Computed values

PET-OMat-S (machine-learned potential) predicts that Nb3Te5Se (Cm) (remark: without LO-TO splitting) has an ω_max(Γ) of 264 1/cm.

r2SCAN predicts that Ag3CuIn8 (C222) (-1.5% (001) biaxial strain) has a mean atomic volume of 21.2 Å³ per atom.

PBE gives Tb2CoAl10 (I4/mmm) a mean atomic volume of 18.9 Å³ per atom.

PBE predicts that Cs6K3MnSb4 (P63/mmc) has a max. atomic spin moment ms of 3.810 μB.

PET-OMat-S (machine-learned potential) gives SnGeSi14 (P-4m2) an elastic stiffness c44 of 67.26 GPa, a Poisson's ratio (Hill) of 0.220, an empirically predicted hardness HV of 8.327 GPa, a polycrystalline longitudinal elastic wave velocity vl of 7.358 km/s, a transverse sound velocity vt of the polycrystalline aggregate of 4.409 km/s and a θD^el of 523.2 K.

PET-OMat-S (machine-learned potential) gives Sc2NiFeO6 (R3) a bulk elastic modulus of 152 GPa.

PBE+D3(BJ) gives VSnSe4 (P-3m1) (uniaxial strain ∥ [11-20]: +1.5%, transverse dimensions constant) a mean nearest-neighbor separation of 2.611 Å, a shortest bond length from Sn to its first coordination sphere of 2.682 Å and a longest Sn–X distance (X = first-shell neighbor) of 2.693 Å.

HSEsol gives YScSi2O7 (C2) (+1.6% biaxial strain in (100), no Poisson relaxation) a computed band gap of 6.53 eV.